First-principles data

compound & case & theory & remark & result \\
\hline
α-cristobalite SiO$_{2}$(101) slab with single (Q3) silanols at a coverage of 4.9 nm⁻² & O atom (in ClOV; bonded to V; accepting an H bond from O) of the adsorbed product of the step O-VOCl2* + H → O-VOCl* + HCl (earlier: VOCl3 binds at O-H and loses Cl as HCl), at a coverage of 0.61/nm² & r2SCAN ΔSCF on r2SCAN+rVV10 geometries & its lab check passed, but had no case like this; the product may have lower forms & core-level O 1s binding energy (from the vacuum level of the adsorbate-free surface, calibrated to one measured line) 536.78 eV; core-level O 1s binding-energy shift (relative to the substrate's own line) -1.19 eV; initial-state part of the O 1s shift (relative to the substrate's own line) 0.03 eV; final-state (screening) part of the O 1s shift (relative to the substrate's own line) -1.22 eV \\
aminated monoclinic HfO$_{2}$(001) slab with 3.8 NH$_{2}$ and 3.8 OH per nm², both in bridge sites & O atom (bonded to H and C, and to Hf of the surface; accepting an H bond from N, donating an H bond to O) of intact adsorbed MeOH, at a coverage of 0.95/nm² & PBEsol ΔSCF on r2SCAN+rVV10 geometries & its lab check passed, but had no case like this; the surface is metastable, as it has a lower form & core-level O 1s binding energy (from the vacuum level of the adsorbate-free surface, calibrated to one measured line) 538.14 eV; core-level O 1s binding-energy shift (relative to the substrate's own line) 3.32 eV \\
bare monoclinic ZrO2(-111) & surface O atom (bonded to 2 Zr, and to C of the adsorbate; level with the adsorbate-free surface's top heavy atom) beside intact adsorbed acetone, coverage 0.75 per nm² & HSE06 ΔSCF on r2SCAN+rVV10 geometries & its lab check passed, but had no case like this; a bond of the surface opens & core-level O 1s binding energy (from the vacuum level of the adsorbate-free surface, calibrated to one measured line) 536.28 eV; core-level O 1s binding-energy shift (relative to the substrate's own line) 1.10 eV \\
hydroxylated w-ZnO(10$\bar{1}$0), 3.0 OH_t + 3.0 OH_b + 3.0 H$_{2}$O per nm² & surface O atom (bonded to Zn, and to Ti of the adsorbate; 0.1 Å above the adsorbate-free surface's top heavy atom) beside the adsorbed product of the step O-H* + Ti(OiPr)4 → O-Ti(OiPr)3* + iPrOH, at a coverage of 0.75/nm² & r2SCAN ΔSCF on r2SCAN+rVV10 geometries & its lab check passed, but had no case like this; the product may have lower forms & core-level O 1s binding energy (from the vacuum level of the adsorbate-free surface, calibrated to one measured line) 534.57 eV; core-level O 1s binding-energy shift (relative to the substrate's own line) -0.39 eV; initial-state part of the O 1s shift (relative to the substrate's own line) -0.66 eV; final-state (screening) part of the O 1s shift (relative to the substrate's own line) 0.27 eV \\